DFT results

r2SCAN + transition-state theory with r2SCAN vibrations predicts that Cu3Al [No. 59] (stoichiometric, a < b) (remark: this method missed its lab check on diffusion in compounds; leaves out a mechanism that could be faster; a lower path may exist) has an Ea of the formula-unit net-transport diffusivity (not tracer) at 300 °C, ∥ b of 2.15 eV, a log10 of the mass-transport (not tracer) diffusion coefficient of whole formula units in cm²/s at 100 °C along the b axis of -30.0, a log10 of the mass-transport (not tracer) diffusion coefficient of whole formula units in cm²/s at 300 °C along the b axis of -19.8, a log10 of the mass-transport (not tracer) diffusion coefficient of whole formula units in cm²/s at 400 °C along the b axis of -17.0, a b-axis D0 of the net-transport diffusivity of complete formula units, not tracer of 0.1 cm²/s and a ΔV* of the net-transport diffusivity of whole formula units (not tracer), along b of 0.89 atomic volumes.
RPBE//rev-vdW-DF2 gives the reaction cyclo[C(CHC)CCHCHCH]* → cyclo[C(CHC)CCCHCH]* + H* on Ir(111) (remark: not checked against measurements) a reaction energy at infinite separation of the adsorbed species of 0.08 eV.
LC-ωPBE-D3(BJ)/SMD//B3LYP-D4 gives Ge-Sn bond oxidation in an aqueous medium with HO2⁻ as the oxidant (GeSn represented by a Ge(OH)3-SnH3 cluster) (1 M etchant, +3 explicit H2O, multi-step oxidation) (remark: this method missed its lab check) a Gibbs free energy barrier at 25 °C (largest rise from the reactants or any preceding minimum) of 86.1 kJ mol⁻¹ and a log10(k_Eyring/s⁻¹) per bond at 25 °C with 1 mol/L etchant of -2.3.
ωB97M-V//PBE0-D3(BJ) predicts that the gas-phase reaction MoOCl3 + NH3 → MoOCl2(NH2) + HCl (remark: not checked against measurements) has a ΔH_298K for the reaction of 33.2 kJ mol⁻¹, a ΔG (298 K, 1 bar) of 36 kJ mol⁻¹, a ΔG (500 K, 1 bar) of 36 kJ mol⁻¹ and a ΔG (700 K, 1 bar) of 36 kJ mol⁻¹.
transition-state theory on r2SCAN+rVV10 predicts that the reaction N-H* + WCl5 → N-WCl4* + HCl at a full inhibitor layer of acetylacetone (enol) (bound by Hacac + NH2* → C5H7O2* + NH3; 3.4 per nm²), less one molecule per cell, on a-Si3N4 with an areal density of 4.3 per nm² for NH2 and 4.3 per nm² for NH (1.16 nm² surface unit cell, gas-phase pressure of 10 Pa) (remark: not checked against measurements; from a constrained structure, not a true saddle; its edge-sharing tetrahedra may be unusually reactive; one patch of a glass that a learned potential made; the slab has a lower form; the true top may be higher; with estimated vibrations) has a log10(net TOF / s⁻¹) at 250 °C, without competing reactions of -6.6, a log10(net TOF / s⁻¹) at 400 °C, without competing reactions of -4.3 and a log10(net TOF / s⁻¹) at 550 °C, without competing reactions of -3.9.
transition-state theory on r2SCAN+rVV10 gives tetrakis(dimethylamido)hafnium adsorbed on a full inhibitor layer of bis(dimethylamino)dimethylsilane (bound by SiMe2(NMe2)2 + H* → SiC4H12N* + C2H7N; 2.3 per nm²), less one molecule per cell, on hydroxylated m-ZrO2(-111) with 4.5 bridging OH/nm² (1.33 nm² surface unit cell, gas-phase pressure of 10 Pa) (remark: not checked against measurements; with estimated vibrations) a log10(equilibrium coverage) of the molecularly adsorbed species at 250 °C, as a fraction of sites and with reactions neglected of -2.7.
rev-vdW-DF2 gives the band of the Si-O stretch of OH bonded to Si (mixed with the motion of the slab's own bonds; 3 modes per cell) at the reacting site before the step O-H* + SiMe3Cl → O-SiMe3* + HCl on amorphous SiO2 slab bearing 4.1 OH per square nanometer of surface (computational cell 1.5 nm² in area) (remark: not checked against measurements; one small patch, and a learned potential made the glass) an IR intensity per cell with the field normal to the surface of 180 km/mol.
r2SCAN gives the jump of one solute Mn atom into a neighboring Ru vacancy in Ru [P63/mmc] (2.64 Å jump with fractional vector 0.33, 0.67, 0.5) (remark: not checked against measurements) a migration barrier of 1.16 eV.
PBEsol ΔSCF on r2SCAN+rVV10 geometries gives a Hf atom (bonded to 10 C and 2 Cl, and to 2 Mo of the surface) of intact adsorbed HfCp2Cl2 on clean Mo(110) surface (at a coverage of 0.89/nm²) (remark: its lab check passed, but had no case like this; its calibration, in a metal, may not carry over; at best metastable, as a reacted form is lower; less sure for a transition metal in a compound) a Hf 4f7/2 binding energy (referenced to the Fermi level, calibrated to one measured line) of 16.09 eV.
rev-vdW-DF2 gives CO2 adsorbed on Si-terminated tetragonal WSi2(112) (remark: this method missed its lab check on binding energies) a Gibbs adsorption energy within the harmonic approximation at 200 °C and 10 Pa of 0.22 eV, a Gibbs adsorption energy within the harmonic approximation at 300 °C and 10 Pa of 0.47 eV and a Gibbs adsorption energy within the harmonic approximation at 400 °C and 10 Pa of 0.72 eV.
CCSD(T)//ωB97X-D3(BJ) gives the gas-phase ion-pair dissociation e⁻ + VOF3 → VF3⁺ + O⁻ + e⁻ (remark: not checked against measurements; some of this molecule's thresholds have a large triples correction) an Eth (thermochemical, 0 K) of 14.69 eV.
optB88-vdW//rev-vdW-DF2 predicts that the cyclic surface species cyclo[CH2CH2CH2CH2CH2] on the mixed nitrogen/titanium-terminated TiN(100) face (remark: the same calculation in rev-vdW-DF2 missed its lab check) has an adsorption energy ΔE_ads (exothermic negative) of -0.58 eV and a formation energy relative to CH4(g) and H2(g) of 2.89 eV.
HSE06 predicts that v_Si in Si2N2O (disilicon dinitride oxide) [No. 36] (charge -3, spin 1/2, about C1 symmetry, nucleus: Si with 2 O at 1.67 Å and 2 N at 1.67 to 1.74 Å, part of the defect, 1.67 Å from the atom with the most spin) (remark: the isotropic part lacks core polarization) has an eigenvalue of A(²⁹Si) closest to zero of 23.1 MHz, a middle principal silicon-29 HFC value by magnitude of 29.7 MHz and a ²⁹Si A-tensor eigenvalue of greatest magnitude of 30.6 MHz.
r2SCAN gives a freestanding 0.51-nm-thick (10-10)-oriented thin film of WC (tungsten carbide) [No. 187] (4-atomic-layer slab, asymmetrically terminated, topmost layer C) (remark: this method missed its lab check on elements' work functions; magnetic here, unlike the bulk, perhaps spuriously) a work function Φ averaged over both faces of 5.34 eV.
r2SCAN+rVV10 predicts that the reaction Hf* + 4 F* + 2 Hacnac(g) → Hf vacancy + HfF2(acnac)2(g) + 2 HF(g) (acnac = 4-iminopent-2-en-2-olate) at a top Hf atom (originally bonded to already come out onto the surface, 6.3 Å from its site, and has 6 F) on F-covered monoclinic HfO2(-111), 18.3 F atoms/nm² (1.31 nm² supercell with the surface rebuilt) (remark: this method missed its lab check on which materials etch; the surface has many rebuilt forms, and lower ones may exist; the surface is metastable, as it has a lower form) has a net reaction energy per atom removed of 2.60 eV.
r2SCAN-D4//ωB97X-D3(BJ) predicts that the gas-phase ion-pair formation e⁻ + AlMe2(iPr) → AlMe(iPr)⁺ + CH3⁻ + e⁻ (remark: not checked against measurements) has an Eth (thermochemical, 0 K) of 9.52 eV.
ωB97X-D3(BJ) predicts that the reactant complex of the gas-phase oxidative addition PtCl2(CO)2 + CH3OH → PtH(CH3O)Cl2(CO)2 (singlet) has an entropy minus the summed entropies of the isolated reactants, all at 1 bar and 298 K of -132.9 J/(mol K) and a net charge of the first reactant fragment from Hirshfeld population analysis of 0.02 e.
rev-vdW-DF2//r2SCAN+rVV10 predicts that TiCl4 adsorbed on bare zinc-blende ZnS(110) (molecularly adsorbed at 0.82 per nm²) (remark: the same calculation in r2SCAN+rVV10 missed its lab check) has an adsorbate binding energy Eb (more negative = stronger binding) of -0.61 eV.
r2SCAN + a Boltzmann size-effect model predicts that Nb3Be2 [P4/mbm] ((110) top surface, current in that plane and perpendicular to [001], single crystal with fully diffuse surfaces) (remark: not checked against measurements; its bulk resistivity comes from a calculation that missed its lab check) has a resistivity at 295 K for a film thickness of 5 nm of 54.8 micro-ohm cm, a resistivity at 295 K for a film thickness of 10 nm of 51.3 micro-ohm cm and a resistivity at 295 K for a film thickness of 20 nm of 49.6 micro-ohm cm.
DD-PBE0 on HSE06 geometries gives the O_C-v_Si associate in 3C-silicon carbide [No. 216] (3C polytype, charge -1, spin 1/2, about Cs symmetry, nucleus: C with 4 Si at 1.88 to 1.91 Å, 2.93 Å from the atom with the most spin) an A_iso(¹³C) of 14.8 MHz, a b(¹³C) (where A∥ = a + 2b) of 3.36 MHz and a net spin within the atom's Voronoi cell of 0.031 electrons.
ωB97M-V/C-PCM//B3LYP-D4 gives GeH(GeH3)2-H oxidation at the Ge-H bond (Ge cluster model, oxidant: H2O2, solvent: water) (6 extra explicit waters, c(etchant) = 1 mol/L, oxidation in one step) (remark: this method missed its lab check; B3LYP-D4 and ωB97M-V disagree, so the saddle may be misplaced; probably too high, as this functional overestimates saddles with a long O-O bond; ωB97M-V's barriers for Ge and SiGe are far above those from measured etch rates) a Gibbs free energy barrier at 25 °C (largest rise from the reactants or any preceding minimum) of 181.4 kJ mol⁻¹ and a log10(k_Eyring/s⁻¹) per bond at 25 °C with 1 mol/L etchant of -19.0.
r2SCAN molecular dynamics gives the recoil ejection of GeH2 from the surface of Si0.5Ge0.5(100)-(2×1), with one H on each dimer atom, then modified (added HF: 2.4 per nm²) (kick along the outward normal to the group GeH2 as a whole, which has 1 Ge-Si and 1 Ge-Ge bonds to the surface and whose Ge lies 2.98 Å below the highest atom, 1.22 nm² cell at 0 K, one trajectory after a recoil of 5.64 eV) a ΔE_pot at 323.8 fs of 4.64 eV.
r2SCAN+rVV10 gives a top Zn atom (originally bonded to 3 O) carrying 2 Cl (the surface has 2 H on its O atoms) on pristine wurtzite ZnO(10-10) (periodic surface cell, 1.34 nm² in area) an atomic charge of Zn from Bader analysis of 1.30 e, a total ligand charge by Bader partitioning of -1.27 e, an outward displacement of the Zn atom of 0.56 Å, a d_min(Zn–surface) of 1.98 Å and a number of bonds anchoring the zinc atom to the surface that remain of 3.
PBE0-D3(BJ)//ωB97X-D3(BJ) predicts that the gas-phase dissociative electron attachment e⁻ + SiF(OSiH3) → SiF + SiH3O⁻ (remark: not checked against measurements) has an Eth (thermochemical, 0 K) of 2.40 eV.